compound & space group & case & functional & result \\
\hline
ordered W0.5Mo0.5PAs & Cm & - & LDA+SOC & average DOS within approximately ±0.4 eV of the Fermi level 0.247 states/eV per atom \\
B$_2$S$_2$Te & - & isolated sheet, two monolayers in the same orientation, sulfur above sulfur & PBE+D3(BJ) & average DOS within approximately ±0.2 eV of the Fermi level 0.289 states/eV per atom; binding energy per unit area between the two layers 0.316 J m⁻² \\